Calculated properties

## ZnFeHf2 (space group No. 123)
r²SCAN results
plasma frequency: 3.84 eV
rms Fermi velocity: 4.06 ×10⁵ m/s
resistivity times mean free path: 14.9 ×10⁻¹⁶ Ω m²
lowest plasma frequency: 3.43 eV
highest plasma frequency: 4.03 eV
resistivity times mean free path along best axis: 13.7 ×10⁻¹⁶ Ω m²

## Y2CuSn (space group Amm2)
r²SCAN results
plasma frequency: 2.47 eV
rms Fermi velocity: 3.49 ×10⁵ m/s
resistivity times mean free path: 29.6 ×10⁻¹⁶ Ω m²
lowest plasma frequency: 1.84 eV
highest plasma frequency: 3.29 eV
resistivity times mean free path along best axis: 16.9 ×10⁻¹⁶ Ω m²

## Rh4YGe6 (space group No. 121)
r²SCAN results
plasma frequency: 2.94 eV
rms Fermi velocity: 4.31 ×10⁵ m/s
resistivity times mean free path: 26.5 ×10⁻¹⁶ Ω m²
lowest plasma frequency: 1.37 eV
highest plasma frequency: 3.47 eV
resistivity times mean free path along best axis: 19.5 ×10⁻¹⁶ Ω m²

## CsCl-type RhMg (space group No. 221)
r²SCAN results
plasma frequency: 7.19 eV
rms Fermi velocity: 8.05 ×10⁵ m/s
resistivity times mean free path: 7.74 ×10⁻¹⁶ Ω m²

## PdSnSe4 (space group P2/m)
r2SCAN+rVV10 results
plasma frequency: 1.11 eV
rms Fermi velocity: 3.27 ×10⁵ m/s
resistivity times mean free path: 140 ×10⁻¹⁶ Ω m²
lowest plasma frequency: 0.76 eV
highest plasma frequency: 1.42 eV
resistivity times mean free path along best axis: 89.7 ×10⁻¹⁶ Ω m²

## MgSb (space group Pnma)
r2SCAN+rVV10 results
plasma frequency: 5.57 eV
rms Fermi velocity: 13.5 ×10⁵ m/s
resistivity times mean free path: 23.1 ×10⁻¹⁶ Ω m²
lowest plasma frequency: 0.89 eV
highest plasma frequency: 9.06 eV
resistivity times mean free path along best axis: 9.77 ×10⁻¹⁶ Ω m²

## GaIr6Cr5 (space group No. 71)
r²SCAN results
plasma frequency: 3.10 eV
rms Fermi velocity: 2.39 ×10⁵ m/s
resistivity times mean free path: 13.4 ×10⁻¹⁶ Ω m²
lowest plasma frequency: 2.35 eV
highest plasma frequency: 3.55 eV
resistivity times mean free path along best axis: 10.4 ×10⁻¹⁶ Ω m²

## RuFe2Mn (space group No. 139)
r²SCAN results
plasma frequency: 4.44 eV
rms Fermi velocity: 3.40 ×10⁵ m/s
resistivity times mean free path: 9.39 ×10⁻¹⁶ Ω m²
lowest plasma frequency: 4.24 eV
highest plasma frequency: 4.54 eV
resistivity times mean free path along best axis: 8.70 ×10⁻¹⁶ Ω m²

## Co12TbB6 (space group No. 166)
r²SCAN results
plasma frequency: 2.76 eV
rms Fermi velocity: 2.21 ×10⁵ m/s
resistivity times mean free path: 17.0 ×10⁻¹⁶ Ω m²
lowest plasma frequency: 2.45 eV
highest plasma frequency: 2.90 eV
resistivity times mean free path along best axis: 16.8 ×10⁻¹⁶ Ω m²

## Ni2ZrSc2 (space group No. 127)
r²SCAN results
plasma frequency: 3.02 eV
rms Fermi velocity: 2.88 ×10⁵ m/s
resistivity times mean free path: 17.0 ×10⁻¹⁶ Ω m²
lowest plasma frequency: 2.98 eV
highest plasma frequency: 3.05 eV
resistivity times mean free path along best axis: 16.5 ×10⁻¹⁶ Ω m²

## YbNiAl2 (space group Cmcm)
r²SCAN results
plasma frequency: 3.01 eV
rms Fermi velocity: 2.10 ×10⁵ m/s
resistivity times mean free path: 14.7 ×10⁻¹⁶ Ω m²
lowest plasma frequency: 2.65 eV
highest plasma frequency: 3.38 eV
resistivity times mean free path along best axis: 11.7 ×10⁻¹⁶ Ω m²

## CaIrGeSi2 (space group I4mm)
r²SCAN results
plasma frequency: 4.24 eV
rms Fermi velocity: 5.98 ×10⁵ m/s
resistivity times mean free path: 17.2 ×10⁻¹⁶ Ω m²
lowest plasma frequency: 4.04 eV
highest plasma frequency: 4.62 eV
resistivity times mean free path along best axis: 14.9 ×10⁻¹⁶ Ω m²

## Ba5P5Br3 (space group No. 12)
r2SCAN+rVV10 results
plasma frequency: 1.32 eV
rms Fermi velocity: 4.08 ×10⁵ m/s
resistivity times mean free path: 117 ×10⁻¹⁶ Ω m²
lowest plasma frequency: 0.05 eV
highest plasma frequency: 2.19 eV
resistivity times mean free path along best axis: 42.6 ×10⁻¹⁶ Ω m²

## GaInAu5 (space group No. 123)
r²SCAN results
plasma frequency: 7.79 eV
rms Fermi velocity: 11.9 ×10⁵ m/s
resistivity times mean free path: 9.92 ×10⁻¹⁶ Ω m²
lowest plasma frequency: 7.64 eV
highest plasma frequency: 7.86 eV
resistivity times mean free path along best axis: 9.72 ×10⁻¹⁶ Ω m²

## Ta4AmO11 (space group No. 182)
r²SCAN results
plasma frequency: 0.43 eV
rms Fermi velocity: 0.61 ×10⁵ m/s
resistivity times mean free path: 231 ×10⁻¹⁶ Ω m²
lowest plasma frequency: 0.21 eV
highest plasma frequency: 0.68 eV
resistivity times mean free path along best axis: 107 ×10⁻¹⁶ Ω m²

## La4SiAsS2 (space group No. 10)
r2SCAN+rVV10 results
plasma frequency: 3.27 eV
rms Fermi velocity: 6.44 ×10⁵ m/s
resistivity times mean free path: 29.6 ×10⁻¹⁶ Ω m²
lowest plasma frequency: 3.27 eV
highest plasma frequency: 3.29 eV
resistivity times mean free path along best axis: 29.1 ×10⁻¹⁶ Ω m²

## Au12Pd3Mg (space group No. 123)
r²SCAN results
plasma frequency: 6.31 eV
rms Fermi velocity: 8.94 ×10⁵ m/s
resistivity times mean free path: 11.9 ×10⁻¹⁶ Ω m²
lowest plasma frequency: 6.25 eV
highest plasma frequency: 6.34 eV
resistivity times mean free path along best axis: 11.8 ×10⁻¹⁶ Ω m²

## Pt2SmGe2 (space group No. 129)
r²SCAN results
plasma frequency: 4.76 eV
rms Fermi velocity: 5.70 ×10⁵ m/s
resistivity times mean free path: 13.2 ×10⁻¹⁶ Ω m²
lowest plasma frequency: 2.81 eV
highest plasma frequency: 5.49 eV
resistivity times mean free path along best axis: 10.1 ×10⁻¹⁶ Ω m²

## Cu3AsS4 (space group No. 215)
r²SCAN results
plasma frequency: 2.13 eV
rms Fermi velocity: 3.63 ×10⁵ m/s
resistivity times mean free path: 42.2 ×10⁻¹⁶ Ω m²

## VNiO4 (space group No. 12)
r2SCAN+U results
plasma frequency: 1.07 eV
rms Fermi velocity: 1.57 ×10⁵ m/s
resistivity times mean free path: 96.0 ×10⁻¹⁶ Ω m²
lowest plasma frequency: 0.46 eV
highest plasma frequency: 1.63 eV
resistivity times mean free path along best axis: 53.7 ×10⁻¹⁶ Ω m²

## ordered LaSb0.5P0.5 (space group No. 123)
r2SCAN+rVV10 results
plasma frequency: 0.56 eV
rms Fermi velocity: 3.36 ×10⁵ m/s
resistivity times mean free path: 564 ×10⁻¹⁶ Ω m²
lowest plasma frequency: 0.54 eV
highest plasma frequency: 0.58 eV
resistivity times mean free path along best axis: 534 ×10⁻¹⁶ Ω m²

## HfAu4In (space group C2/m)
r²SCAN results
plasma frequency: 3.71 eV
rms Fermi velocity: 7.59 ×10⁵ m/s
resistivity times mean free path: 28.5 ×10⁻¹⁶ Ω m²
lowest plasma frequency: 2.80 eV
highest plasma frequency: 4.56 eV
resistivity times mean free path along best axis: 20.1 ×10⁻¹⁶ Ω m²

## Ni14PtZn (space group Amm2)
r²SCAN results
plasma frequency: 5.14 eV
rms Fermi velocity: 3.22 ×10⁵ m/s
resistivity times mean free path: 8.28 ×10⁻¹⁶ Ω m²
lowest plasma frequency: 4.91 eV
highest plasma frequency: 5.31 eV
resistivity times mean free path along best axis: 8.01 ×10⁻¹⁶ Ω m²

## Zr2Mo3Cr (space group R-3m)
r²SCAN results
plasma frequency: 3.95 eV
rms Fermi velocity: 4.36 ×10⁵ m/s
resistivity times mean free path: 14.7 ×10⁻¹⁶ Ω m²
lowest plasma frequency: 2.10 eV
highest plasma frequency: 4.60 eV
resistivity times mean free path along best axis: 11.1 ×10⁻¹⁶ Ω m²

## Ir2La3Si3 (space group No. 63)
r²SCAN results
plasma frequency: 2.61 eV
rms Fermi velocity: 3.11 ×10⁵ m/s
resistivity times mean free path: 25.2 ×10⁻¹⁶ Ω m²
lowest plasma frequency: 1.67 eV
highest plasma frequency: 3.44 eV
resistivity times mean free path along best axis: 15.9 ×10⁻¹⁶ Ω m²

## W3Nb2Ta (space group No. 123)
r²SCAN results
plasma frequency: 7.51 eV
rms Fermi velocity: 7.38 ×10⁵ m/s
resistivity times mean free path: 7.40 ×10⁻¹⁶ Ω m²
lowest plasma frequency: 6.67 eV
highest plasma frequency: 7.89 eV
resistivity times mean free path along best axis: 6.62 ×10⁻¹⁶ Ω m²

## ZnCu3F7 (space group No. 160)
r2SCAN+U results
plasma frequency: 0.32 eV
rms Fermi velocity: 0.49 ×10⁵ m/s
resistivity times mean free path: 253 ×10⁻¹⁶ Ω m²
lowest plasma frequency: 0.29 eV
highest plasma frequency: 0.37 eV
resistivity times mean free path along best axis: 181 ×10⁻¹⁶ Ω m²

## ordered Hf0.5Zr0.5Ga (space group No. 109)
r²SCAN results
plasma frequency: 3.39 eV
rms Fermi velocity: 4.41 ×10⁵ m/s
resistivity times mean free path: 19.4 ×10⁻¹⁶ Ω m²
lowest plasma frequency: 2.32 eV
highest plasma frequency: 3.81 eV
resistivity times mean free path along best axis: 15.3 ×10⁻¹⁶ Ω m²

## Pt9Hf2Sb (space group No. 123)
r²SCAN results
plasma frequency: 2.23 eV
rms Fermi velocity: 3.32 ×10⁵ m/s
resistivity times mean free path: 34.9 ×10⁻¹⁶ Ω m²
lowest plasma frequency: 1.48 eV
highest plasma frequency: 2.53 eV
resistivity times mean free path along best axis: 27.3 ×10⁻¹⁶ Ω m²

## PdFeSrP (space group No. 129)
r²SCAN results
plasma frequency: 3.44 eV
rms Fermi velocity: 4.87 ×10⁵ m/s
resistivity times mean free path: 25.7 ×10⁻¹⁶ Ω m²
lowest plasma frequency: 1.27 eV
highest plasma frequency: 4.12 eV
resistivity times mean free path along best axis: 18.8 ×10⁻¹⁶ Ω m²

## Sr8MgAg2 (space group C2/m)
r²SCAN results
plasma frequency: 2.21 eV
rms Fermi velocity: 3.16 ×10⁵ m/s
resistivity times mean free path: 34.4 ×10⁻¹⁶ Ω m²
lowest plasma frequency: 1.86 eV
highest plasma frequency: 2.41 eV
resistivity times mean free path along best axis: 29.3 ×10⁻¹⁶ Ω m²

## AuLaSbS (space group No. 166)
r2SCAN+rVV10 results
plasma frequency: 2.42 eV
rms Fermi velocity: 4.86 ×10⁵ m/s
resistivity times mean free path: 45.1 ×10⁻¹⁶ Ω m²
lowest plasma frequency: 0.76 eV
highest plasma frequency: 2.92 eV
resistivity times mean free path along best axis: 31.6 ×10⁻¹⁶ Ω m²